* (010) triclinic VO2 surface [P-1, no. 2], 15.0 Å slab: r²SCAN mean density of states in a window of roughly ±0.2 eV centred on EF 0.205 states/eV per atom, spin polarization near EF 100 %, largest atomic spin magnetic moment 1.486 μ_B
* rhombohedral HfTa2Nb2 [R-3m, no. 166]: PET-MAD-S 1.6 (machine-learned potential) bulk modulus K 125 GPa
* trigonal ordered GaSe0.625S0.375 [P3m1, no. 156]: r2SCAN+D3(BJ) computed widest gap in the density of states around EF 1.623 eV, computed ε(lowest unoccupied) − ε(highest occupied) 1.623 eV
* WMn2Ga [Fm-3m]: GGA-PBEsol lattice parameter a 5.834 Å, ρ_calc 12.16 g/cm^3, mean distance to the closest neighbouring atom 2.526 Å, shortest interatomic distance 2.526 Å
* YbNi4Au [F-43m]: r²SCAN (remark: 4f moments left out) mean density of states in a window of roughly ±0.4 eV centred on EF 1.117 states/eV per atom, spin polarization near EF -57.96 %, largest atomic spin magnetic moment 0.546 μ_B
* Al2O3 [Pbcn], Au substituting for Al, 1 in 16: r²SCAN total spin moment ms of the cell 2 μ_B, largest atomic spin magnetic moment 0.886 μ_B
* Y6PdBi2 [P31m], neutral Bi vacancy, 27-atom cell: HISS mean density of states in a window of roughly ±0.4 eV centred on EF 0.898 states/eV per atom
* tetragonal SrTe2 [I4/mcm, no. 140], neutral missing Te atom (v_{Te}), supercell of 48 atoms: r²SCAN computed widest gap in the density of states around EF 0.683 eV, computed ε(lowest unoccupied) − ε(highest occupied) 0.683 eV
* monoclinic Al7P5As2 [Cm, no. 8], neutral antisite P on the Al sublattice (P_{Al}) (site 2 of 7), 42-atom cell, chemical potentials of the pure elements: GGA-PBEsol (remark: doubtful) E_f 2.66 eV
* (010) monoclinic Sr2SiO4 surface [P2_1/m, no. 11], 14.2 Å slab: r²SCAN E_vac − E_VBM 5.78 eV
* tetragonal InSn3Se4 [P4/mmm, no. 123]: r²SCAN mean atomic volume 26.8 A^3/atom
* trigonal HfZrNbS6 [P312, no. 149], two-dimensional (2D) nanosheet, 4-layer stack: vdW-DF-cx computed bandgap energy 0.00 eV
* trigonal LiSrCrF6 [P312, no. 149], neutral H interstitial defect (H_{i}), 27-atom cell, chemical potentials of the pure elements: LAK (remark: doubtful: it includes the strain energy of another functional's geometry) E_f 2.35 eV
* ZnBi2MnO6 [R3], neutral Zn-on-Bi antisite (site 1 of 2), 30-atom cell, from the pure elements: GGA-PBEsol E_f 1.10 eV
* Ga3AlAs2Sb2 [Cm], (010) surface, 8.4 Å film: GGA-PBEsol E_vac − E_VBM 4.82 eV
* rhombohedral CuP2BiSe6 [R-3, no. 148], two-dimensional (2D) nanosheet, 2-layer stack: r2SCAN+rVV10 conduction band minimum below the vacuum level 3.98 eV
* tetragonal Y4SiAs2Se [I-4m2, no. 119]: mBEEF mean density of states in a window of roughly ±0.4 eV centred on EF 0.134 states/eV per atom
* (010) orthorhombic K2PdF3Br surface [Amm2, no. 38], 19.8 Å slab: GAM E_vac − E_VBM 4.80 eV
* (110) orthorhombic Cd2HgTe3 surface [Cmc2_1, no. 36], 13.8 Å slab: HSE12s computed bandgap energy 1.79 eV
* Cu2CdGeS3Se [Cm], (010) surface, 3.9 Å film: HSE surface energy 0.43 J m-2
* CaAg2GaS4 [I-42m]: MACE-MPA-0 (machine-learned potential) C44 12.96 GPa, Hill-averaged Poisson ratio 0.338, longitudinal acoustic velocity (polycrystalline average) 4.212 km/s, shear sound speed (polycrystalline) 2.082 km/s, Debye temperature from elastic constants 251.1 K
* orthorhombic Ba2PdZn4Ge3 [C222, no. 21], Cu substitutional on Zn (Cu_{Zn}) (site 3 of 3), substitution level 1/12: r²SCAN substitution energy E_sub 0.38 eV
* monoclinic Sr2CaIn2As4 [C2/m, no. 12]: GGA-PBEsol (remark: without LO-TO splitting) highest phonon wavenumber at q = 0 (without LO–TO splitting) 221 cm^-1
* tetragonal FePt4Pd4 [I4/mmm, no. 139]: DFT-LDA mean density of states in a window of roughly ±0.2 eV centred on EF 1.157 states/eV per atom, spin polarization near EF -7.44 %, largest atomic spin magnetic moment 3.151 μ_B
* triclinic ordered NbAs0.125P0.875 [P1, no. 1], neutral missing P atom (v_{P}) (site 1 of 4), supercell of 32 atoms: HSE computed ε(lowest unoccupied) − ε(highest occupied) 0.000 eV
* rhombohedral TiTaCN [R3m, no. 160]: GGA-PBEsol mean density of states in a window of roughly ±0.4 eV centred on EF 0.327 states/eV per atom
* monoclinic MoPt4Ni3 [C2/m, no. 12]: r²SCAN (remark: doubtful) spin polarization near EF -31.18 %
* rhombohedral LaCu3S3 [R-3, no. 148], Ti substitutional on La (Ti_{La}), substitution level 1/4: GGA-PBEsol total spin moment ms of the cell 1 μ_B, largest atomic spin magnetic moment 0.830 μ_B
* Co3In [Pm-3m]: GGA-PBEsol mean density of states in a window of roughly ±0.4 eV centred on EF 1.580 states/eV per atom, spin polarization near EF -78.17 %, largest atomic spin magnetic moment 1.371 μ_B
* tetragonal WZnAl2 [I-4m2, no. 119]: DFT-LDA mean density of states in a window of roughly ±0.4 eV centred on EF 0.179 states/eV per atom
* hexagonal Ba3In3Ga2 [P6_3/mmc, no. 194], neutral N interstitial defect (N_{i}), 32-atom cell, chemical potentials of the pure elements: vdW-DF (remark: doubtful: it includes the strain energy of another functional's geometry) E_f -0.42 eV
* Ag3Zn2F8 [C2/m], (010) surface, 9.6 Å film: GGA-PBEsol work function Φ 6.66 eV